interstitial H near the interface of SiO2 on Si0.5Ge0.5(001) strained to Si, in Si0.5Ge0.5, 2.1 Å from interface 1, bonds to 2 Si in charge state +1, to 1 Si in charge state -1 by HISS (remark: one site in one model; its depth differs with its charge; the same calculation in HSE06 missed its lab check) -> transition level above valence band of Si0.5Ge0.5 (+1/-1) 0.52 eV